Q: What does r2SCAN+U+rVV10 shifted to the HSE06 gap give for trigonal Cr3SBr7 (P3m1)?
A: The refractive index perpendicular to the c axis at 589 nm is 2.51 and the refractive index along the c axis at 589 nm is 2.34.

Task: estimate the r2SCAN+rVV10 shifted to the HSE06 gap result for C10H16ClCuN4S2 (C2/c).
Answer: refractive index at 589 nm nearly normal to the bc plane 1.73, refractive index at 589 nm for light polarized along b 1.76 and principal refractive index at 589 nm (axis inclined 9° to c) 1.91

Q: What does r2SCAN+rVV10 shifted to the HSE06 gap give for triclinic C26H36N4O6 (P-1)?
A: The index of refraction at 589 nm along a principal axis tilted 38° from b is 1.54, the real part of the refractive index at 589 nm with the electric field 38° off the a axis is 1.78 and the principal refractive index at 589 nm (axis inclined 57° to c) is 1.78.

Task: estimate the r2SCAN+U shifted to the HSE06 gap result for trigonal SrCaVF6 (P-31c).
Answer: refractive index perpendicular to the c axis at 589 nm 1.47 and refractive index along the c axis at 589 nm 1.45